Calculated properties

Mn2Co2Al7 (C2/m), +2% biaxial strain in the (001) plane, other dimensions held by r²SCAN => ⟨dNN⟩ 2.473 Å, minimum first-shell distance around Al 2.451 Å, maximum distance from Al to its first-shell neighbors 2.950 Å
Ti3Rh5Al4 (Pmm2), on the lattice of Ti3Co5Al4 by PBEsol => ⟨dNN⟩ 2.490 Å, average distance from the Rh site to its first coordination shell 2.649 Å
MoMnRuZn (F4̄3m), on the lattice of MoMnFeZn by PBEsol => ⟨dNN⟩ 2.510 Å, mean distance between the ruthenium site and the 8 closest atoms 2.510 Å
YRu (Pm3̄m), -2.25% uniaxial strain along [111], other dimensions held by r²SCAN => ⟨dNN⟩ 2.872 Å, minimum first-shell distance around Y 2.872 Å, maximum distance from Y to its first-shell neighbors 2.931 Å
Li₂Ba₂BiSb (Imma), +2% biaxial strain in the (001) plane, other dimensions held by HSE06 => ⟨dNN⟩ 3.153 Å, minimum first-shell distance around Bi 3.035 Å, maximum distance from Bi to its first-shell neighbors 3.035 Å
CoRh₄ (I4/m), on the lattice of IrRh4 by r²SCAN => ⟨dNN⟩ 2.667 Å, mean distance between the cobalt site and the 12 closest atoms 2.686 Å
Mn₂Ga₅ (P4/mbm), +3.6% biaxial strain in the (110) plane, other dimensions held by PBEsol => ⟨dNN⟩ 2.627 Å, minimum first-shell distance around Ga 2.581 Å, maximum distance from Ga to its first-shell neighbors 2.896 Å
LuAu₂ (Cmmm), on the lattice of UAu2 by PBEsol => ⟨dNN⟩ 2.823 Å, mean distance between the lutetium site and the 14 closest atoms 3.105 Å
ordered In₀.₆Al₀.₄As₀.₄Sb₀.₆ (R3m), -3% biaxial strain in the (0001) plane, other dimensions held by r²SCAN => ⟨dNN⟩ 2.611 Å, minimum first-shell distance around Sb 2.630 Å, maximum distance from Sb to its first-shell neighbors 2.763 Å
CsPdO6Br (P312), on the lattice of CsPdO6I by r²SCAN => ⟨dNN⟩ 1.991 Å, mean distance between the bromine site and the 6 closest atoms 1.832 Å
Ba2CuFeO3S (P4/nmm), -3.6% biaxial strain in the (100) plane, other dimensions held by r²SCAN => ⟨dNN⟩ 2.211 Å, minimum first-shell distance around O 1.886 Å, maximum distance from O to its first-shell neighbors 2.025 Å
CsCl-type LuZn, -2.4% biaxial strain in the (001) plane, other dimensions held by r²SCAN => ⟨dNN⟩ 2.954 Å, minimum first-shell distance around Zn 2.954 Å, maximum distance from Zn to its first-shell neighbors 2.954 Å
ZrSc2Pt3Hg3 (Amm2), on the lattice of ZrSc2Pt3Zn3 by r²SCAN => ⟨dNN⟩ 2.674 Å, mean distance between the mercury site and the 4 closest atoms 2.622 Å
HfCo₆Ge₆ (P6/mmm), +1.6% biaxial strain in the (10-10) plane, other dimensions held by r²SCAN => ⟨dNN⟩ 2.460 Å, minimum first-shell distance around Co 2.426 Å, maximum distance from Co to its first-shell neighbors 2.638 Å
ZrSnS₂Se₂ (P3̄m1), on the lattice of TiSnS2Se2 by HSE06+D3 => ⟨dNN⟩ 2.576 Å, mean distance between the zirconium site and the 6 closest atoms 2.595 Å
TiTaSe₄ (C2/m), on the lattice of HfTaSe4 by r²SCAN+rVV10 => ⟨dNN⟩ 2.592 Å, mean distance between the titanium site and the 6 closest atoms 2.590 Å